Computed values

We ran DFT-r2SCAN on TaZrHf2B4(10-2) [Pm, monoclinic] and found that its surface formation energy is 2.56 J/m2. When FeMnSi2(111) [Fm-3m, cubic] is calculated with DFT-r2SCAN, the workfunction is 3.88 eV. We ran r2SCAN, Reuss's bound at 300 K on monoclinic Mo2HfO8 [C2/c, monoclinic] and found that its bulk modulus (Reuss bound) at 300 K calculated with r²SCAN is 94.9 GPa. We ran DFT-PBEsol on TiVB2 [Amm2] and found that its resistivity ρ at 300 K is 12.6 μΩ cm. We ran r2SCAN's bands with HSE06's correction to the gap (with spin-orbit coupling) on In3O6B [P63/m, hexagonal] (temperature: 300, carriers: electrons, doping: 19) and found that its computed band gap including spin-orbit coupling is 3.50 eV. We ran DFT-r2SCAN on BiBO3 [Cc, monoclinic] and found that its net magnetization is 0.00 μB/atom. When PdGe2O6 [P42/mnm, tetragonal] is calculated with DFT-r2SCAN, the average volume per atom is 9.7 Å³ per atom. When W2IrB6 [Cmcm] is calculated with DFT-r2SCAN, the bulk modulus K is 322 GPa. We ran DFT-r2SCAN on SiSeS [I41/a, tetragonal] and found that its net magnetization is 0.00 μB/atom. When Sn4Pt4HfLu3 [P-62m, hexagonal] is calculated with DFT-r2SCAN, the average volume per atom is 20.6 Å³ per atom. When SnSi2N2 [Cmc21, orthorhombic] (temperature: 300) is calculated with DFT-r2SCAN, the r2SCAN BTE lattice thermal conductivity along c at 300 K is 62.73 W/(m K). We ran Boltzmann equation in PET-OMat, on a structure that the potential relaxed and DFT didn't on rocksalt NiO (temperature: 300, grain: 20) and found that its phonon ⟨Γ/ω⟩ at 300 K (MLIP, BTE) is 2.22 %, its relative coherence contribution to the lattice thermal conductivity at 300 K (BTE, machine-learned potential) is 0.57 %, its Γ_4ph/Γ_total of heat-carrying modes (300 K, BTE, ML potential) is 12.9 % and its phonon mean-free-path at a normalised accumulated thermal conductivity of 0.5 at 300 K (Peierls–Boltzmann equation, ML interatomic potential) is 191.7 nm. When Ru4Zr2ScEr [P4/mmm, tetragonal] is calculated with DFT-r2SCAN, the average volume per atom is 17.4 Å³ per atom. When NiCo2B(111) [Pnma, orthorhombic] is calculated with DFT-r2SCAN, the workfunction is 4.52 eV. We ran DFT-r2SCAN on ScBr3 [R-3c, rhombohedral] and found that its modulus of rigidity is 20 GPa and its Young's modulus is 47 GPa. When CdCuTlS2 [I-4m2, tetragonal] is calculated with DFT-r2SCAN, the theoretical density is 6.60 g/cm^3, the energy relative to competing phases is 117 meV atom⁻¹ and the cohesive energy (E_coh) is 3.01 eV per atom. When NF3 [I-43m, cubic] is calculated with r2SCAN+rVV10, the theoretical density is 2.14 g/cm^3, the energy relative to competing phases is 8 meV atom⁻¹ and the cohesive energy (E_coh) is 2.39 eV per atom. We ran HSEsol on AlY3Po6 [Cmc21, orthorhombic] and found that its net magnetization is 0.00 μB/atom. When GeO2(210) [I4/m, tetragonal] is calculated with DFT-r2SCAN, the surface formation energy is 0.93 J/m2. We ran DFT-HSE06 on SnPbS2 [P21/c, monoclinic] and found that its computed smallest direct band-gap energy Eg,dir is 1.64 eV. We ran DFT-r2SCAN on Co4Al2O9 [P-3c1] and found that its modulus of rigidity is 167 GPa and its Young's modulus is 415 GPa. When Te4O9 [R-3, rhombohedral] is calculated with HSE06+D3, the computed smallest direct band-gap energy Eg,dir is 3.89 eV, the computed band gap including spin-orbit coupling is 3.71 eV, the theoretical density is 6.08 g/cm^3 and the energy relative to competing phases is -7 meV atom⁻¹. In experiments on Te4O9 (R-3), the density is 5.9 g/cm³ (single crystal). We ran r2SCAN+rVV10 with independent particles and HSE06's gap on In8Te12S3 [C2/c] and found that its polarization anisotropy of the absorption onset is 0.22 eV, its high-frequency dielectric constant ε∞ in the independent-particle approximation is 11.09, its theoretical maximum solar cell efficiency for a film 500 nm thick is 29.7 % and its α(589 nm) is 40.99 per μm. When AuPd3Fe4 [I4/mmm, tetragonal] is calculated with DFT-r2SCAN, the theoretical density is 10.97 g/cm^3, the energy relative to competing phases is 44 meV atom⁻¹, the cohesive energy (E_coh) is 4.37 eV per atom and the density of states at the Fermi level is 0.58 per eV per atom.